Formula, Space group, System, Theory, Calculated E_gap [eV]
ZrBrCl, P21/m, "sheet, 1 layer thick", HSE06+D3, 1.11
CrRu3, Pmmn, -, r2SCAN, 0.00
PdTeI, P42/mmc, -, r2SCAN+SOC, 0.00
Hf2Ti4SiGeO16, Immm, -, HSE06, 3.42